Computed values

neutral Ni atom interacting with a neutral Rb atom in vacuum, for the lowest state found, signed by the polarity of the rubidium end
functional: scalar-relativistic r²SCAN
electric dipole moment μ(r = 0.25 Å): 6.50 D
electric dipole moment μ(r = 0.3 Å): 3.04 D
electric dipole moment μ(r = 0.35 Å): 3.16 D
electric dipole moment μ(r = 0.4 Å): 3.01 D
electric dipole moment μ(r = 0.45 Å): 3.58 D
electric dipole moment μ(r = 0.5 Å): 1.59 D

gaseous BiI3, name: bismuth triiodide
functional: ωB97M-V without VV10//ωB97X-D3(BJ)
permanent electric dipole moment: 2.50 D

neutral Li atom interacting with a neutral Be atom in vacuum, for the lowest state found, signed by the polarity of the beryllium end
functional: scalar-relativistic r²SCAN
electric dipole moment μ(r = 2 Å): -3.20 D
electric dipole moment μ(r = 2.2 Å): -3.23 D

gaseous Ni(allyl)2
functional: PBE0-D3(BJ)
permanent electric dipole moment: 0.00 D
E_HOMO: -6.37 eV
theoretical energy difference between the LUMO and the HOMO: 6.18 eV
E_ZPVE: 371.0 kJ mol⁻¹
S° at T = 298 K: 355 J/(mol K)
strongest IR band position (harmonic): 906 cm-1

gaseous Si(CH3)3(NHSi(NH2)3)
functional: ωB97X-D3(BJ)
magnitude of the dipole moment: 0.67 D

neutral Ar atom interacting with a neutral Mn atom in vacuum, for the lowest state found, signed by the polarity of the manganese end
functional: scalar-relativistic r²SCAN
electric dipole moment μ(r = 1.8 Å): -3.53 D
electric dipole moment μ(r = 2 Å): -3.42 D
electric dipole moment μ(r = 2.2 Å): -3.14 D
electric dipole moment μ(r = 2.4 Å): -2.73 D
electric dipole moment μ(r = 2.6 Å): -2.26 D
electric dipole moment μ(r = 2.8 Å): -1.78 D

gaseous SnCl4(NH2Me)
functional: PBE0-D3(BJ)
permanent electric dipole moment: 6.27 D
E_HOMO: -8.67 eV
theoretical energy difference between the LUMO and the HOMO: 6.10 eV
E_ZPVE: 191.6 kJ mol⁻¹
S° at T = 298 K: 453 J/(mol K)
strongest IR band position (harmonic): 373 cm-1

an isolated pair of neutral Mn and Nb atoms, lowest electronic state found, positive if the Nb end is positive
functional: scalar-relativistic r²SCAN
electric dipole moment μ(r = 0.6 Å): 1.65 D
electric dipole moment μ(r = 0.7 Å): -0.80 D
electric dipole moment μ(r = 0.8 Å): -0.44 D
electric dipole moment μ(r = 0.9 Å): -0.04 D
electric dipole moment μ(r = 1 Å): 0.17 D
electric dipole moment μ(r = 1.1 Å): 0.32 D

gaseous Ir(SiH3)(CO)3
functional: ωB97X-D3(BJ)
magnitude of the dipole moment: 1.49 D

an isolated pair of neutral S and Tc atoms, lowest electronic state found, positive if the Tc end is positive
functional: scalar-relativistic r²SCAN
electric dipole moment μ(r = 0.25 Å): -0.07 D
electric dipole moment μ(r = 0.3 Å): -0.91 D
electric dipole moment μ(r = 0.35 Å): -0.44 D
electric dipole moment μ(r = 0.4 Å): -0.51 D
electric dipole moment μ(r = 0.45 Å): -0.62 D
electric dipole moment μ(r = 0.5 Å): -0.44 D

neutral Na atom interacting with a neutral Hg atom in vacuum, for the lowest state found, signed by the polarity of the mercury end
functional: scalar-relativistic r²SCAN
electric dipole moment μ(r = 0.25 Å): -3.97 D
electric dipole moment μ(r = 0.3 Å): -3.88 D
electric dipole moment μ(r = 0.35 Å): -1.39 D
electric dipole moment μ(r = 0.4 Å): -1.48 D
electric dipole moment μ(r = 0.45 Å): -0.34 D
electric dipole moment μ(r = 0.5 Å): 0.90 D

gaseous Co(MeCp)(CO)2
functional: PBE0-D3(BJ)
permanent electric dipole moment: 2.86 D
E_HOMO: -6.00 eV
theoretical energy difference between the LUMO and the HOMO: 5.15 eV
E_ZPVE: 341.6 kJ mol⁻¹
S° at T = 298 K: 431 J/(mol K)
strongest IR band position (harmonic): 2131 cm-1